We ran HSE06 on r2SCAN+rVV10 geometries on a free-standing (010) film of 6 cation layers cut from polar orthorhombic (Pmn21) HfO2 (indexed on a 3.4 × 5.1 × 3.8 Å cell, bare) (remark: not checked against measurements; the k-mesh can miss a band edge) and found that its ionisation energy (mean of both faces) is 8.99 eV, its χ (mean of both faces) is 3.15 eV and its calculated electronic band gap (counting any surface states) is 5.8 eV.
When a free-standing (001) film of 4 cation layers cut from polar orthorhombic (Pca21) Hf0.5Zr0.5O2 (polar axis c, Hf and Zr in alternate planes, in-plane lattice relaxed, with areas as cut, bare, faces named by its polarization as cut) is calculated with r2SCAN+rVV10 (remark: not checked against measurements; the film left that phase as it relaxed, and what it became depends on the search; the k-mesh can miss a band edge), the ionization potential E_vac − E_VBM at the positively polarized surface is 8.43 eV, the E_vac − E_VBM at the negative polar surface is 8.43 eV, the electron affinity E_vac − E_C on the side with positive bound polarization charge is 3.51 eV, the electron affinity of the negative polar surface is 3.51 eV and the calculated electronic band gap (counting any surface states) is 4.9 eV.
We ran r2SCAN+rVV10 on a free-standing (110) film of 6 cation layers cut from tetragonal (P42/nmc) ZrO2 (indexed on a 3.6 × 3.6 × 5.2 Å cell, in-plane lattice relaxed, with areas as cut, bare) (remark: not checked against measurements; the k-mesh can miss a band edge) and found that its ionisation energy (mean of both faces) is 7.64 eV, its χ (mean of both faces) is 3.85 eV and its calculated electronic band gap (counting any surface states) is 3.8 eV.